Computed values

HSE06 hybrid DFT run on monoclinic NaAg5F6 (C2/m) finished: calculated minimum direct energy gap = 1.67 eV, calculated band gap with SOC = 1.64 eV
HSE06 hybrid DFT run on cubic ZrIrBi (F-43m) finished: calculated minimum direct energy gap = 0.91 eV, calculated band gap with SOC = 0.77 eV, calculated SOC-corrected minimum direct gap = 0.77 eV
r2SCAN+U run on K2CuMnCl6 (I4/mmm) finished: calculated minimum direct energy gap = 0.38 eV
HSE06 hybrid DFT run on rhombohedral K2MnZr3S8 (R3m) finished: calculated minimum direct energy gap = 1.65 eV
HSE06 hybrid DFT run on monoclinic RbPb2IO6 (P21/c) finished: calculated minimum direct energy gap = 3.97 eV, calculated band gap with SOC = 3.64 eV, calculated SOC-corrected minimum direct gap = 3.82 eV
r2SCAN+rVV10 run on Ba6RhAs2I3 (C2/m) finished: calculated minimum direct energy gap = 1.77 eV, calculated band gap with SOC = 1.71 eV
HSE06 hybrid DFT run on rhombohedral Rb3Np3VS8 (R-3m) finished: calculated minimum direct energy gap = 1.23 eV
HSE06 hybrid DFT run on K2CoWO2(PO4)2 (P41212) finished: calculated minimum direct energy gap = 3.67 eV, calculated band gap with SOC = 3.53 eV